Within r2SCAN+rVV10, a free-standing (100) film of 6 cation layers cut from monoclinic (P21/c) ZrO2 (2×1 cell, bare) (remark: not checked against measurements) is found to have a mean cation Bader charge in cation layer 1 (counted from the surface, mean of both faces) of 2.58 e, a mean cation Bader charge in cation layer 2 (counted from the surface, mean of both faces) of 2.66 e and a mean cation Bader charge in cation layer 3 (counted from the surface, mean of both faces) of 2.67 e.
Within r2SCAN+rVV10, the 6-cation-layer free-standing (0001) slab of hexagonal wurtzite ZnO (P63mc) (2×2 supercell, 2 F⁻ adsorbed on the positive surface and as many H⁺ on the negative surface per 36 Å² cell) (remark: not checked against measurements) is found to have a mean cation Bader charge in cation layer 1 (counted from the polarization's positive face) of 1.32 e, a mean cation Bader charge in cation layer 2 (counted from the polarization's positive face) of 1.27 e, a mean cation Bader charge in cation layer 3 (counted from the polarization's positive face) of 1.27 e, a mean cation Bader charge in cation layer 4 (counted from the polarization's positive face) of 1.27 e, a mean cation Bader charge in cation layer 5 (counted from the polarization's positive face) of 1.27 e and a mean cation Bader charge in cation layer 6 (counted from the polarization's positive face) of 1.26 e.
Within r2SCAN+rVV10, a freestanding HfO<sub>2</sub> membrane with (100) faces and 6 cation layers, derived from the polar oIII polymorph (Pca2_1) (polarization axis c, +3% applied biaxial strain, adsorbate-free) (remark: not checked against measurements; it may have no barrier to the lower form; only metastable) is found to have a mean cation Bader charge in cation layer 1 (counted from the surface, mean of both faces) of 2.59 e, a mean cation Bader charge in cation layer 2 (counted from the surface, mean of both faces) of 2.64 e and a mean cation Bader charge in cation layer 3 (counted from the surface, mean of both faces) of 2.67 e.
a free-standing (001) film of 4 cation layers cut from monoclinic (P21/c) Hf0.5Zr0.5O2 (Hf and Zr in alternate planes, with 2 × (O replaced by 2 F) on each face per 27 Å² cell) was studied in r2SCAN+rVV10 (remark: not checked against measurements), where its mean cation Bader charge in cation layer 1 (counted from the face with the higher vacuum level) equals 2.76 e, its mean cation Bader charge in cation layer 2 (counted from the face with the higher vacuum level) equals 2.66 e, its mean cation Bader charge in cation layer 3 (counted from the face with the higher vacuum level) equals 2.66 e and its mean cation Bader charge in cation layer 4 (counted from the face with the higher vacuum level) equals 2.76 e.
a free-standing β-Ga<sub>2</sub>O<sub>3</sub> (010) slab (C2/m phase) with 10 cation layers (orientation given for a 12.2 × 3.0 × 5.8 Å bulk cell, each surface carrying 7 adsorbed H<sub>2</sub>O per 69 Å²) was studied in r2SCAN+rVV10 (remark: not checked against measurements), where its mean cation Bader charge in cation layer 1 (counted from the surface, mean of both faces) equals 1.96 e, its mean cation Bader charge in cation layer 2 (counted from the surface, mean of both faces) equals 1.96 e, its mean cation Bader charge in cation layer 3 (counted from the surface, mean of both faces) equals 1.96 e, its mean cation Bader charge in cation layer 4 (counted from the surface, mean of both faces) equals 1.95 e and its mean cation Bader charge in cation layer 5 (counted from the surface, mean of both faces) equals 1.95 e.
a free-standing (100) film of 5 cation layers cut from rock salt (Fm-3m) GaN (bare) was studied in r2SCAN+rVV10 (remark: not checked against measurements), where its mean cation Bader charge in cation layer 1 (counted from the surface, mean of both faces) equals 1.67 e, its mean cation Bader charge in cation layer 2 (counted from the surface, mean of both faces) equals 1.71 e and its mean cation Bader charge in cation layer 3 (counted from the surface, mean of both faces) equals 1.74 e.
a free-standing rutile (P42/mnm) TiO<sub>2</sub>(101) slab with 6 cation layers (2×1 surface unit cell, area 50 Å², H<sub>2</sub>O adsorbed on both sides, 3 on each) was studied in r2SCAN+rVV10 (remark: not checked against measurements; sensitive to the arrangement of H), where its mean cation Bader charge in cation layer 1 (counted from the face with the higher vacuum level) equals 2.34 e, its mean cation Bader charge in cation layer 2 (counted from the face with the higher vacuum level) equals 2.36 e, its mean cation Bader charge in cation layer 3 (counted from the face with the higher vacuum level) equals 2.36 e, its mean cation Bader charge in cation layer 4 (counted from the face with the higher vacuum level) equals 2.37 e, its mean cation Bader charge in cation layer 5 (counted from the face with the higher vacuum level) equals 2.36 e and its mean cation Bader charge in cation layer 6 (counted from the face with the higher vacuum level) equals 2.34 e.